Calculated properties

1. AgCsPSe3 (No. 14), neutral selenium vacancy (site 3 of 3), pure-element reservoirs, 24-atom supercell: PET-MAD-S 1.6 (machine-learned potential) formation enthalpy 0.99 eV
2. AlGa5N6 (No. 21), neutral gallium vacancy (site 1 of 3), pure-element reservoirs, 24-atom supercell: SevenNet-0 (machine-learned potential) (remark: doubtful: the cell, or its vacuum, may be too small for this result) formation enthalpy 6.53 eV
3. Au2Ca3Sr4 (No. 12), neutral strontium vacancy (15-fold site), pure-element reservoirs, 27-atom supercell: PBEsol formation enthalpy 1.13 eV
4. BiIrSb (No. 2), neutral iridium antisite on the antimony site, pure-element reservoirs, 36-atom supercell: LDA (remark: doubtful: it includes the strain energy of another functional's geometry) formation enthalpy 3.80 eV